First-principles data

ordered AgGaTe1.5Se0.5 (space group C2) by r2SCAN+rVV10 -> ΔEf -0.35 eV/atom
Os2 Si2 Tb1 (space group I4/mmm) by r2SCAN -> ΔEf -0.79 eV/atom